## ordered MoS₀.₇₅Se₁.₂₅ in P3m1, (0001) in-plane biaxial strain of -1.6%
PBE+D3(BJ) results
lattice parameter a: 3.177 Å
cell parameter along the c axis: 25.13 Å
crystallographic density D_x: 6.613 g cm⁻³
average nearest-neighbour interatomic distance: 2.455 Å
smallest first-neighbour distance of molybdenum: 2.396 Å
maximum distance from Mo to its first-shell neighbors: 2.518 Å

## Au₂In₃Sb in R3m, (0001) in-plane biaxial strain of -0.75%
DFT-PBEsol results
lattice parameter a: 4.614 Å
cell parameter along the c axis: 23.27 Å
crystallographic density D_x: 9.987 g cm⁻³
average nearest-neighbour interatomic distance: 2.833 Å
smallest first-neighbour distance of antimony: 2.863 Å
maximum distance from Sb to its first-shell neighbors: 2.874 Å

## BaFe2PAs in I4mm, -1.5% biaxial strain in the (110) plane
DFT-PBEsol results
lattice parameter a: 3.819 Å
cell parameter along the c axis: 12.08 Å
crystallographic density D_x: 6.691 g cm⁻³
average nearest-neighbour interatomic distance: 2.411 Å
smallest first-neighbour distance of barium: 3.261 Å
maximum distance from Ba to its first-shell neighbors: 4.167 Å

## Ba2HfTaO6 in P4/mmm, -1.2% uniaxial strain along [001]
DFT-PBE results
lattice parameter a: 4.179 Å
cell parameter along the c axis: 8.246 Å
crystallographic density D_x: 8.418 g cm⁻³
average nearest-neighbour interatomic distance: 2.237 Å
smallest first-neighbour distance of tantalum: 2.021 Å
maximum distance from Ta to its first-shell neighbors: 2.089 Å